First-principles data

A sheet of BaPb2C2O6F2 (space group R-3m) (3 layers) was studied in hybrid DFT (HSE06), where its ionization potential (IP) equals 5.95 eV. The (111) facet of zirconium iridium boride (Zr2Ir6B) (space group Fm-3m, No. 225) (9.3 Å thick film) was studied in hybrid DFT (HSE06), where its near-Fermi-level density of states (DOS, window half-width ≈ 0.2 eV) equals 0.254 states/eV per atom. intermetallic Zr5In3 (space group Fmmm, No. 69) was studied in DFT (PBEsol), where its formation energy per atom equals -0.29 eV atom⁻¹. francium palladium hydride (Fr2PdH6) (space group Fm-3m, No. 225) was studied in HISS+SOC, where its calculated energy gap equals 4.67 eV. Within optB88-vdW, Sn_Mg in anti-bixbyite trimagnesium dinitride (1-in-24 replacement) (remark: doubtful: it includes the strain energy of another functional's geometry) is found to have a substitutional energy of 3.62 eV. As1 Ga6 P1 Sb4 (space group C2, No. 5) was studied in DFT (PBEsol), where its formation energy per atom equals -0.18 eV atom⁻¹. Al_Si (site 7 of 7) in Ge2 Si7 Sn3 (space group P3m1, No. 156) (1-in-21 replacement) was studied in hybrid DFT (HSE06), where its calculated maximum gap around the Fermi energy equals 0.334 eV and its calculated HOMO-LUMO gap equals 0.000 eV. barium molybdenum tungsten oxide (Ba3MoWO9) (space group R3c, No. 161) was studied in PET-OMAD-S (machine-learned potential), where its polycrystalline shear wave velocity equals 2.013 km s⁻¹ and its Debye temperature from elastic constants equals 275.8 K. Neutral V_Sc (3-fold site) in scandium carbide (Sc3C2) (space group P-3m1, No. 164) (supercell of 35 atoms) was studied in DFT (PBEsol), where its near-Fermi-level density of states (DOS, window half-width ≈ 0.4 eV) equals 0.495 states/eV per atom. Al2 As5 Ga3 In1 P1 (space group Cm, No. 8) was studied in DFT (PBEsol), where its mean atomic volume equals 23.2 Å³/atom. Within r²SCAN+D3(BJ), a neutral Bi vacancy (site 2 of 2) in BaBi4O6Br2 (space group I4/mmm) (26-atom cell) is found to have a near-Fermi-level density of states (DOS, window half-width ≈ 0.4 eV) of 0.133 states/eV per atom. Within SCAN+rVV10, intermetallic ScMnFe4 (space group F-43m, No. 216) is found to have a near-Fermi-level density of states (DOS, window half-width ≈ 0.4 eV) of 1.046 states/eV per atom, a spin polarisation near the Fermi level of -30.20 % and a maximum site-projected spin moment of 3.690 Bohr magnetons. Within hybrid DFT (HSE06), neutral V_P (site 1 of 2) in ordered Sn0.5Ge0.5InP2 (space group Fmm2, No. 42) (32-atom supercell, elemental reference states) (remark: doubtful: it includes the strain energy of another functional's geometry) is found to have an energy of formation of 0.44 eV. Ag1 Al1 O8 S1 Se1 (space group Cm, No. 8) was studied in HSE06+BSE, where its binding energy E_b of the lowest-energy direct exciton equals 1.706 eV and its BSE refractive index at 589 nm equals 1.704. intermetallic Ti2Nb2NiCu3 (space group Pmm2, No. 25) was studied in DFT (PBEsol), where its mean atomic volume equals 14.1 Å³/atom. Neutral V_Pd (site 2 of 3) in calcium palladium gallium antimonide (Ca2Pd4Ga3Sb) (space group P-4m2, No. 115) (supercell of 30 atoms) was studied in SG4, where its near-Fermi-level density of states (DOS, window half-width ≈ 0.4 eV) equals 0.444 states/eV per atom. Within PET-MAD-S 1.6 (machine-learned potential), intermetallic Ti3Nb13 (space group Amm2, No. 38) is found to have a formation energy per atom of 0.01 eV atom⁻¹. K2Rb3AuO2Te (space group Pmm2) was studied in DFT (r2SCAN), where its compression modulus equals 23 GPa. O_C in titanium tantalum carbide (TiTa2C2) (space group C2/c, No. 15) (1-in-12 replacement) was studied in r²SCAN+D3(BJ)-ATM, where its substitutional energy equals -2.40 eV. Neutral V_Pu in plutonium(III) oxysulfide (Pu2O2S) (space group P-3m1, No. 164) (30-atom supercell, elemental reference states) was studied in DFT (PBEsol) (remark: doubtful), where its energy of formation equals 4.64 eV. As_Se (next to 3 Ta) in Mo1 S3 Se1 Ta1 (space group P3m1, No. 156) (1-in-6 replacement) was studied in HSE06+D3(BJ), where its near-Fermi-level density of states (DOS, window half-width ≈ 0.4 eV) equals 0.293 states/eV per atom. Co_Hg in mercury oxide (HgO) (space group P3_221, No. 154) (1-in-12 replacement) was studied in rVV10 (remark: doubtful: the moment doesn't fit the electron count, so bands are partly filled on this k-mesh), where its net spin magnetization integrated over the cell equals 3.261 Bohr magnetons and its maximum site-projected spin moment equals 2.449 Bohr magnetons. Within DFT (r2SCAN), Au_Cu in copper(II) aluminate (CuAl2O4) (space group I4_1/amd, No. 141) (1-in-4 replacement) is found to have a near-Fermi-level density of states (DOS, window half-width ≈ 0.4 eV) of 0.276 states/eV per atom, a spin polarisation near the Fermi level of -37.65 %, a net spin magnetization integrated over the cell of 2.903 Bohr magnetons and a maximum site-projected spin moment of 0.676 Bohr magnetons. Mg2 O8 Si3 (space group C2/m, No. 12) was studied in DFT (r2SCAN), where its formation energy per atom equals -2.93 eV atom⁻¹.